| Compound | Symmetry | Case | Functional | Result | expt. |
|---|---|---|---|---|---|
| Ni5CuB4 | C2/m | - | PBE | ρ 7.56 g/cm^3; decomposition energy ΔEd (compound minus competing phases) 20 meV/atom; atomisation energy per atom 5.46 eV atom⁻¹; density of states at the Fermi level 0.39 per eV per atom | - |
| orthorhombic calcium ferrite (CaFe2O4) | Cmcm | - | r2SCAN | ρ 4.82 g/cm^3 | CaFe2O4 (Pnma): density 4.68 g/cm³ |
| cubic CsLiSnF6 | F-43m | - | r²SCAN+rVV10 | ρ 4.21 g/cm^3; decomposition energy ΔEd (compound minus competing phases) 103 meV/atom; atomisation energy per atom 4.19 eV atom⁻¹ | - |
| EuOCl | Pmmn | - | PBE | ρ 4.37 g/cm^3; decomposition energy ΔEd (compound minus competing phases) 52 meV/atom; atomisation energy per atom 4.71 eV atom⁻¹; density of states at the Fermi level 1.36 per eV per atom | EuOCl (P4/nmm): density 6.42 g/cm³ |
| YVO3 | Pnma | - | r²SCAN+U | ρ 5.53 g/cm^3; decomposition energy ΔEd (compound minus competing phases) -50 meV/atom | - |
| NiAs-type chromium monotelluride | - | - | PBE | ρ 6.42 g/cm^3; decomposition energy ΔEd (compound minus competing phases) 153 meV/atom; atomisation energy per atom 3.28 eV atom⁻¹; density of states at the Fermi level 0.45 per eV per atom | - |
| monoclinic ThC7 | C2/m | - | r²SCAN+rVV10 | ρ 6.13 g/cm^3; decomposition energy ΔEd (compound minus competing phases) 68 meV/atom; atomisation energy per atom 7.63 eV atom⁻¹; density of states at the Fermi level 0.27 per eV per atom | - |
| C14 YRu2 | - | spin polarization neglected | r2SCAN | ρ 9.14 g/cm^3; atomisation energy per atom 5.89 eV atom⁻¹; density of states at the Fermi level 1.03 per eV per atom | - |
| monoclinic LiNpO4 | C2/m | spin polarization neglected | r2SCAN | ρ 6.98 g/cm^3; atomisation energy per atom 5.45 eV atom⁻¹ | - |
| tetragonal ThNiBeSi2 | I-4m2 | - | r2SCAN | ρ 7.62 g/cm^3; atomisation energy per atom 5.42 eV atom⁻¹; density of states at the Fermi level 0.228 per eV per atom | - |
| double perovskite Gd2MgTiO6 | - | - | r2SCAN | ρ 6.95 g/cm^3; decomposition energy ΔEd (compound minus competing phases) -8 meV/atom; atomisation energy per atom 6.68 eV atom⁻¹ | - |
| Li2SrMgP2 | P3m1 | - | r2SCAN | ρ 2.67 g/cm^3; decomposition energy ΔEd (compound minus competing phases) 13 meV/atom; atomisation energy per atom 3.27 eV atom⁻¹ | - |
| half-Heusler yttrium platinum antimonide | - | - | r²SCAN+rVV10 | ρ 9.55 g/cm^3; decomposition energy ΔEd (compound minus competing phases) -168 meV/atom; atomisation energy per atom 5.76 eV atom⁻¹ | - |
| monoclinic Ca3Mn4O8 | C2 | - | r2SCAN | ρ 4.20 g/cm^3; atomisation energy per atom 5.22 eV atom⁻¹ | - |
| NiIrBe | I4mm | - | r2SCAN | ρ 13.32 g/cm^3; decomposition energy ΔEd (compound minus competing phases) 146 meV/atom; atomisation energy per atom 5.45 eV atom⁻¹; density of states at the Fermi level 0.95 per eV per atom | - |
| LiSiBO4 | I-4 | - | r²SCAN+rVV10 | ρ 2.80 g/cm^3; decomposition energy ΔEd (compound minus competing phases) -11 meV/atom; atomisation energy per atom 6.26 eV atom⁻¹ | - |
| hexagonal Re4Ir5Zn | P-6m2 | - | PBE | ρ 20.21 g/cm^3; decomposition energy ΔEd (compound minus competing phases) -7 meV/atom; atomisation energy per atom 7.11 eV atom⁻¹; density of states at the Fermi level 0.77 per eV per atom | - |
| KCN | R3m | - | r2SCAN | ρ 1.87 g/cm^3; decomposition energy ΔEd (compound minus competing phases) 150 meV/atom; atomisation energy per atom 4.77 eV atom⁻¹ | KCN (cubic, Fm-3m): density 1.52 g/cm³ (298 K) |
| cubic BaNdV2O6 | Fm-3m | spin polarization neglected | PBE | ρ 6.69 g/cm^3; density of states at the Fermi level 0.45 per eV per atom | - |
| tetragonal Th3OsAs2 | P4/nmm | - | r2SCAN | ρ 10.80 g/cm^3; decomposition energy ΔEd (compound minus competing phases) 38 meV/atom; atomisation energy per atom 6.41 eV atom⁻¹; density of states at the Fermi level 0.36 per eV per atom | - |
| tetragonal zinc fluoride (ZnF2) | P4_2/nmc | - | rev-vdW-DF2 | ρ 4.96 g/cm^3; decomposition energy ΔEd (compound minus competing phases) 58 meV/atom | ZnF2 (tetragonal, P42/mnm): density 4.9 g/cm³ |
| orthorhombic Sr4NiTaO8 | Imma | - | r²SCAN+U | ρ 6.15 g/cm^3; decomposition energy ΔEd (compound minus competing phases) -19 meV/atom | - |
| monoclinic ordered AgTe2I0.5Cl0.5 | C2 | - | r²SCAN+rVV10 | ρ 5.67 g/cm^3; atomisation energy per atom 2.60 eV atom⁻¹ | - |
| BaSrF4 | P21/m | - | r2SCAN | ρ 5.12 g/cm^3; decomposition energy ΔEd (compound minus competing phases) 37 meV/atom; atomisation energy per atom 5.40 eV atom⁻¹ | - |
| monoclinic Cs2NaFe3O6 | C2 | - | r2SCAN | ρ 4.49 g/cm^3; atomisation energy per atom 4.54 eV atom⁻¹ | - |
| UOs | Pmma | - | r2SCAN | ρ 19.99 g/cm^3; atomisation energy per atom 6.96 eV atom⁻¹; density of states at the Fermi level 0.46 per eV per atom | - |
| hexagonal Mg2OsIr3 | P6_3/mmc | spin polarization neglected | r2SCAN | ρ 14.00 g/cm^3; atomisation energy per atom 5.71 eV atom⁻¹; density of states at the Fermi level 0.83 per eV per atom | - |
| orthorhombic BaLa2O4 | Cmcm | - | r2SCAN | ρ 6.18 g/cm^3; decomposition energy ΔEd (compound minus competing phases) 39 meV/atom; atomisation energy per atom 6.43 eV atom⁻¹ | - |
| orthorhombic LiNiMnO4 | Imma | - | r2SCAN | ρ 4.62 g/cm^3; decomposition energy ΔEd (compound minus competing phases) 10 meV/atom; atomisation energy per atom 4.78 eV atom⁻¹ | - |
| tetragonal CsAgCl3 | I4/mmm | - | PBE | ρ 3.82 g/cm^3; decomposition energy ΔEd (compound minus competing phases) -64 meV/atom; atomisation energy per atom 2.64 eV atom⁻¹; density of states at the Fermi level 0.13 per eV per atom | - |
| Lu2PdN2 | I4/mmm | - | r2SCAN | ρ 11.46 g/cm^3; decomposition energy ΔEd (compound minus competing phases) 56 meV/atom; atomisation energy per atom 6.07 eV atom⁻¹; density of states at the Fermi level 0.06 per eV per atom | - |
| cubic Na3AuO | Pm-3m | - | r2SCAN | ρ 5.01 g/cm^3; decomposition energy ΔEd (compound minus competing phases) 31 meV/atom; atomisation energy per atom 2.82 eV atom⁻¹ | - |